Calculations on an isolated sheet of NbWTe4 with DFT-PBE (remark: without LO-TO splitting) yield a highest Γ-point phonon frequency of 260 cm^-1.

With DFT-PBE, we obtain for ordered Sc0.25Ga0.5Al0.25N [Pm, monoclinic] (remark: without LO-TO splitting) a highest Γ-point phonon frequency of 678 cm^-1.